Simulation summary

We ran r²SCAN+rVV10 on Bi$_2$AuRb$_5$ in R$\bar{3}$m, no. 166 and found that its theoretical E$_g$ is 0.72 eV.